Compound; Case; Method; Remark; Stable charge q between the valence and conduction band edges of a-InGa₃Zn₂O₈ [e]
Ga-site Al near the a-HfO₂/a-InGa₃Zn₂O₈ interface; 1.1 Å into the a-InGa₃Zn₂O₈ from interface 1; HSE06 hybrid DFT; "one site in one model; shallow levels aren't counted"; 0.00
an O vacancy near the interface of amorphous Al2O3 on amorphous InGa3Zn2O8; 3.1 Å into the amorphous Al2O3 from interface 2, at a site bonded to 3 Al; HISS; "one site in one model; shallow levels aren't counted; a lower structure may be missing"; 2